DFT results

Calculations on Ti4NO [P2/m, no. 10] (on the lattice of Ti4CO) with DFT-PBEsol yield a lowest zone-centre optic mode frequency (negative when imaginary) of 164.5 cm⁻¹.
With hybrid DFT (HSE06), we obtain for K2NaLiCu4Se4 [C2/m, no. 12] a calculated density of 4.375 g/cm3, an avg. NN distance rNN of 2.654 Å, an a of 18.59 Å, a lattice constant b of 4.160 Å, a unit-cell parameter c of 7.218 Å and an angle β between the conventional lattice vectors a and c of 112.8 deg.
With PBEsol+DMFT, we obtain for Mn2OsSi [Pmmm, no. 47] a largest screened d-shell local moment in the paramagnetic phase of 2.596 μ_B and a highest instantaneous on-site magnetic moment of the d electrons of 2.964 μ_B.
With HISS+SOC, we obtain for Mg3ZrAu4 [Im-3m, no. 229] (on the lattice of Mg3ZrIr4) a calculated VBM–CBM gap of 0.00 eV.
Calculations on TiMo2TaSi4 [Pmm2] (+3% uniaxial strain along [010]) with DFT (r2SCAN) yield an a of 3.072 Å, a lattice constant b of 8.204 Å, a unit-cell parameter c of 4.750 Å, a calculated density of 7.394 g/cm3, an avg. NN distance rNN of 2.619 Å and a minimum first-shell coordination distance d_min of Si of 2.584 Å.
Calculations on MoPt2Au2 [P-3m1] with SevenNet-l3i5 (machine-learned potential) yield a ΔEf of -0.06 eV per atom.
With DFT (r2SCAN), we obtain for V3Ni2 [I4/mmm, no. 139] a lowest zone-centre optic mode frequency (negative when imaginary) of 114.8 cm⁻¹.
Calculations on ordered Hg0.2Cd0.8Se [R3m, no. 160] with DFT-PBEsol yield a VRH shear modulus G of 15.10 GPa, a Hill-averaged Young's modulus of 41.28 GPa, an elastic stiffness coefficient c11 of 77.10 GPa, an elastic stiffness coefficient c12 of 41.89 GPa, an elastic stiffness coefficient c13 of 36.96 GPa and an elastic stiffness coefficient c33 of 81.08 GPa.
Calculations on MgTi2Cu3 [P4/mmm, no. 123] with hybrid DFT (HSE06) yield a calculated VBM–CBM gap of 0.00 eV.
Calculations on Y6Zn3AlGa2 [Immm, no. 71] with DFT-PBEsol yield an atomic volume of 22.0 Å³/atom.
With PET-MAD-S 1.6 (machine-learned potential), we obtain for In2Ga2Al3As7 [R3m, no. 160] an elastic stiffness coefficient c44 of 30.45 GPa, a VRH Poisson's ratio of 0.268, an estimated Vickers hardness (empirical correlation) of 5.210 GPa, a polycrystalline P-wave velocity of 4.798 km s⁻¹, a transverse sound velocity vt of the polycrystalline aggregate of 2.700 km s⁻¹ and a Debye temperature derived from elastic moduli of 308.3 K.
Calculations on CsIn4Cl5 [I4/m] with DFT (r2SCAN) yield a me* of 0.63 m₀.
With DFT (LDA), we obtain for ScInZr4N6 [C2/m, no. 12] a DOS near EF (about ±0.4 eV) of 0.243 states/eV per atom.
Calculations on CaCdYZn [P4mm, no. 99] with DFT (r2SCAN) yield a bulk resistivity at room temperature of 28.1 μΩ-cm.
Calculations on CuMo5 [Cmmm, no. 65] (on the lattice of TiMo5) with optB86b-vdW yield a DOS near EF (about ±0.2 eV) of 1.239 states/eV per atom.
With DFT (r2SCAN), we obtain for MgPb2SSe2 [P-3m1, no. 164] a lowest zone-centre optic mode frequency (negative when imaginary) of 45.25 cm⁻¹, an orientation-averaged phonon thermal conductivity at 300 K of 1.123 W m⁻¹ K⁻¹, a 300 K lattice thermal conductivity (LTC) transverse to the c axis of 1.073 W m⁻¹ K⁻¹, a lattice thermal conductivity in the c direction at 300 K of 1.223 W m⁻¹ K⁻¹ and a lattice thermal conductivity (κxx + κyy + κzz)/3 at 300 K with one isotope per element of 1.125 W m⁻¹ K⁻¹.